Simulation summary

| crystal | case | functional | remark | result |
|---|---|---|---|---|
| amorphous In-Zn oxide (In:Zn = 5:1) | O atom (bonded to 2 In and 1 Zn at 1.93 to 2.14 Å), defect-free, quenched sample 3 | HSE06 on r2SCAN geometries | such values missed their lab check; a learned potential made the glass | ¹⁷O quadrupole coupling C_Q (eQV_zz/h) 4.77 MHz |
| the aqueous cleavage of the Si-Si bond of Si(OSiH3)(SiH3)2-SiH3 (a cluster model of silicon under its native oxide) by HF2⁻ | 3 further explicit waters, etchant at 1 mol/L, an alternative to the lowest path found, associative path | PBE0-D3(BJ)/SMD//B3LYP-D4 | this method missed its lab check | activation free energy at 25 °C (largest rise from the reactants or any earlier minimum) 91.7 kJ/mol |
| the gas-phase dissociative electron attachment e⁻ + PMe2(OiPr) → PMe(OiPr)⁻ + CH3 | - | B2GP-PLYP-D3(BJ)//ωB97X-D3(BJ) | not checked against measurements | 0 K thermochemical threshold energy 2.51 eV |
| the aqueous conversion of [La(C2H4O7P2)(H2O)5]⁻ (square antiprismatic, singlet, ligand bound by 3 phosphoryl O, protonated at alcohol O) to [La(C2H4O7P2)(H2O)4]⁻ (capped trigonal prismatic, singlet, ligand bound by 3 phosphoryl O, protonated at alcohol O) | balanced by liquid water; ligand, in any protonation state: 1-hydroxyethane-1,1-diphosphonate | ωB97M-V/SMD//B3LYP-D4 with 12 explicit outer waters and a learned potential's vibrations | not checked against measurements; unsure by about 10 kJ/mol | ΔG°(25 °C) 16.0 kJ/mol |